Computed values

formula  symmetry  system  method  remark  result
Na4BrCl3  Amm2  -  DFT (PBEsol)  -  computed band gap 4.42 eV
TaNi6Cu intermetallic  #187  -  SCAN+rVV10  -  D(E) averaged from about 0.2 eV below to about 0.2 eV above EF 0.933 states/eV per atom
scandium gallium aluminum nitride Sc2GaAlN4  #123  +1.2% biaxial strain parallel to (001)  r2SCAN meta-GGA  -  mean atomic volume 10.5 Å^3/atom
NiPt5Fe2 intermetallic  #139  -2.4% biaxial strain parallel to (001)  DFT-LDA  -  computed band gap 0.00 eV
calcium beryllium nitride Ca2BeN2  #139  -  HSE06 hybrid DFT  -  lattice parameter along the a axis 3.542 Å; c lattice constant 11.51 Å; density ρ 2.695 g cm⁻³; mean nearest-neighbor separation 1.890 Å; Ca–neighbour distance averaged over the 5 closest atoms 2.501 Å
Ge1 S2 Zn1  #160  -  HSE06 hybrid DFT  -  computed band gap 1.83 eV
MgZn2S3  P3m1  -  HSE06 hybrid DFT  -  computed minimum vertical band gap 3.563 eV
rubidium lithium zinc fluoride RbLiZnF6  #149  using the RbLiHgF6 cell parameters  HISS  doubtful: a missing or small moment may come from starting with too little spin, or none  computed band gap 0.00 eV